Calculated properties

## RbMg4ScAs4 (P2/m, #10)
GGA-PBEsol results
shortest Rb nearest-neighbour distance: 3.151 Å
maximum first-shell bond length around rubidium: 3.727 Å